Computed values

According to DFT-r2SCAN, F_O in amorphous In-Ga-Zn-O (In:Ga:Zn = 1:4:1) (charge -1, as a fluoride ion, with two electrons trapped near it, with F bonded to Ga at 1.95 Å, Ga at 2.16 Å, In at 2.37 Å) (remark: a learned potential made the glass) has a highest harmonic wavenumber of the defect's atoms, with the host held of 385 cm-1 and a Bader charge of that F of -0.81 e.
At the DFT-r2SCAN level, interstitial Cl in amorphous In-Ga-Zn oxide (In:Ga:Zn = 5:1:6) (charge -1, as a chloride ion, with Cl bonded to Zn at 2.42 Å, Ga at 2.63 Å, Zn at 2.79 Å, In at 2.84 Å) (remark: a learned potential made the glass) shows a highest harmonic wavenumber of the defect's atoms, with the host held of 218 cm-1 and a Bader charge of that Cl of -0.70 e.
At the DFT-r2SCAN level, F_O in amorphous In-Ga-Zn-O (In:Ga:Zn = 4:1:1) (q = +1, μ_3-fluoride, In–F = 2.24, 2.32, 2.33 Å) (remark: a learned potential made the glass) shows a highest harmonic wavenumber of the defect's atoms, with the host held of 290 cm-1 and a Bader charge of that F of -0.80 e.
At the DFT-r2SCAN level, F on O's site in amorphous Ga-Zn oxide (Ga:Zn = 5:1) (charge -1, as a fluoride ion, with two electrons trapped near it, with F bonded to Ga at 2.00 Å, Ga at 2.26 Å, Ga at 2.35 Å) (remark: a learned potential made the glass; the ion has left its site, so it's more like an interstitial near a neutral vacancy) shows a highest harmonic wavenumber of the defect's atoms, with the host held of 333 cm-1 and a Bader charge of that F of -0.81 e.
At the DFT-r2SCAN level, one added water molecule, intact or split into two hydroxyls, in amorphous Ga-Zn oxide (Ga:Zn = 1:2) (charge 0, as two hydroxyls, with O bonded to Ga at 1.86 Å, Ga at 1.88 Å, and O bonded to Zn at 2.01 Å, Zn at 2.06 Å, Zn at 2.07 Å) (remark: a learned potential made the glass) shows a highest harmonic wavenumber of the defect's atoms, with the host held of 2937 cm-1 and a mean Bader charge of that O of -1.31 e.
At the DFT-r2SCAN level, chlorine substituting for oxygen in amorphous InGaZnO4 with a low density of 5.24 g/cm³ (charge +1, as a chloride ion, with Cl bonded to Ga at 2.21 Å, Ga at 2.42 Å) (remark: a learned potential made the glass; a lower form exists) shows a highest harmonic wavenumber of the defect's atoms, with the host held of 318 cm-1 and a Bader charge of that Cl of -0.61 e.
According to DFT-r2SCAN, Cl interstitial in 10:1:1 (In:Ga:Zn) amorphous In-Ga-Zn oxide (charge -1, as a chloride ion, with Cl bonded to In at 2.64 Å, In at 2.72 Å, In at 2.94 Å) (remark: a learned potential made the glass) has a highest harmonic wavenumber of the defect's atoms, with the host held of 233 cm-1 and a Bader charge of that Cl of -0.70 e.
At the DFT-r2SCAN level, Cl on O's site in amorphous In-Zn oxide (In:Zn = 1:5) (charge +1, as a chloride ion, with Cl bonded to Zn at 2.44 Å, Zn at 2.44 Å, Zn at 2.44 Å, Zn at 2.82 Å) (remark: a learned potential made the glass) shows a highest harmonic wavenumber of the defect's atoms, with the host held of 247 cm-1 and a Bader charge of that Cl of -0.66 e.